Computed values

We ran SCAN+rVV10 on the neutral aluminum vacancy (V_Al) (9-fold site) in RhAl5 (space group I4/mcm) (48-atom cell) and found that its DOS within ~0.4 eV of EF is 0.319 states/eV per atom.
Measurements on undoped ZnSiP2 (chalcopyrite, I-42d) find a band gap of 2.07 eV (298 K, pseudodirect, possibly indirect). We ran HSE06 on Ru substituting for Si in chalcopyrite ZnSiP2 (space group I-42d) (25% Ru) and found that its calculated width of the largest electronic gap close to EF is 0.906 eV and its calculated energy separation between the highest filled and lowest empty states is 0.906 eV.
When a (001)-oriented surface of LiLuS2 (space group I41/amd) (8.1 Å film) is calculated with HISS+SOC, the calculated min. direct gap is 3.590 eV.
When LiLaGe2 (space group Pnma) is calculated with HISS, the DOS within ~0.4 eV of EF is 0.196 states/eV per atom.
We ran HSE06 on Sc3In3AlN7 (space group R3m) and found that its calculated width of the largest electronic gap close to EF is 2.245 eV and its calculated energy separation between the highest filled and lowest empty states is 2.245 eV.
We ran PBEsol on In2Al6SnSb7 (space group C2) (close pair) and found that its pair association energy (negative favors association) is -0.012 eV.
When a neutral O vacancy in Sr2CuO2ClI (space group I4mm) (35-atom cell, from the pure elements) is calculated with MACE-MPA-0 (machine-learned potential), the energy of formation is 2.8 eV.
When the (010) surface of CsPdTe (space group C2/m) (4.6 Å film) is calculated with PBEsol, the electron affinity χ is 3.1 eV.
We ran HSE06 on Zr3InC (space group Pm-3m) and found that its DOS within ~0.4 eV of EF is 0.402 states/eV per atom.
When a neutral Ga-on-Hf antisite in Hf3Co2Ga4 (space group P3) (27-atom cell, from the pure elements) is calculated with SevenNet-0 (machine-learned potential) (remark: doubtful: it relaxed to a cell whose proportions differ from the given one's by over 8%), the energy of formation is 1.0 eV.
When a neutral gallium antisite on the phosphorus site (Ga_P) (next to 1 B) in GaAl2BP4 (space group P3m1) (32-atom cell) is calculated with DD-PBE0, the calculated energy separation between the highest filled and lowest empty states is 0.000 eV.
We ran r2SCAN on a (100)-oriented surface of α-YSF (space group P4/nmm) (9.3 Å film) and found that its electron affinity χ is 3.3 eV.